DFT results

- LaYFe10 (space group #47): DFT (r2SCAN) states at the Fermi level 0.77 per eV per atom
- Au3Sn2Sb2 (space group #12): r²SCAN+rVV10 mean Bader charge (Au) -0.70 e, mean Bader charge (Sn) 0.68 e, mean Bader charge (Sb) 0.36 e